DFT results

mBJ predicts that LiBa2AgP2 (space group No. 187) has a conduction-band effective mass of 0.51 mₑ.

r2SCAN+rVV10 gives CaPbSO6 (space group No. 149) a conduction-band effective mass of 0.44 mₑ.

GGA-PBEsol gives Cu2SnSiO6 (space group Pmm2) (remark: not the ground state) a conduction-band effective mass of 0.40 mₑ.

DFT-LDA predicts that ordered SrTe0.25Se0.75 (space group No. 166) has a conduction-band effective mass of 0.35 mₑ.